First-principles data

According to DFT-PBE, a two-dimensional (2D) nanosheet of MoTe$_{2}$ has an electron affinity of 3.78 eV.
At the DFT (LDA) level, a two-dimensional (2D) nanosheet of HSnPO$_{3}$ shows an electron affinity of 2.31 eV.
At the DFT-PBEsol level, a two-dimensional (2D) nanosheet of SnPtSe$_{4}$ shows an electron affinity of 4.66 eV.
At the DFT (r2SCAN) level, a two-dimensional (2D) nanosheet of ZrSeTe (remark: doubtful) shows an electron affinity of 5.28 eV.
At the r²SCAN+D3(BJ) level, a two-dimensional (2D) nanosheet of GaSe shows an electron affinity of 3.49 eV.
According to hybrid DFT (HSE06), a two-dimensional (2D) nanosheet of GeSSe (remark: doubtful) has an electron affinity of 5.75 eV.
According to rev-vdW-DF2, a sheet of NaSbSeTe (-2.4% uniaxial strain along a shortest lattice vector) has an electron affinity of 4.49 eV.
At the HSE06@PBE level, a two-dimensional (2D) nanosheet of InSe shows an electron affinity of 4.34 eV.
At the DFT (LDA) level, a two-dimensional (2D) nanosheet of MoSeTe (under an in-plane biaxial strain of +3.6%) shows an electron affinity of 4.59 eV.
At the hybrid DFT (HSE06) level, a sheet of WMoSe4 (+0.75% uniaxial strain along a shortest lattice vector) (remark: doubtful: the k-points may have missed a band edge, or a crossing of bands) shows an electron affinity of 3.53 eV.
At the DFT-PBEsol level, a two-dimensional (2D) nanosheet of InCl$_{3}$ shows an electron affinity of 4.17 eV.
According to PBEsol+SOC, a sheet of WSeTe (-1.2% biaxial strain in its plane) has an electron affinity of 3.62 eV.
According to DFT-PBE, a two-dimensional (2D) nanosheet of ordered Sn$_{0.5}$Ge$_{0.5}$Bi$_{2}$Te$_{4}$ (uniaxially strained in-plane by +3%, normal to a shortest lattice vector, remaining dimensions unchanged) has an electron affinity of 4.56 eV.
According to WC, a sheet of CdCl2 has an electron affinity of 4.25 eV.
At the DFT-PBEsol level, a two-dimensional (2D) nanosheet of As (uniaxially strained in-plane by +3%, normal to a shortest lattice vector, remaining dimensions unchanged) shows an electron affinity of 3.93 eV.
According to revPBE, a two-dimensional (2D) nanosheet of MoS$_{2}$ has an electron affinity of 4.20 eV.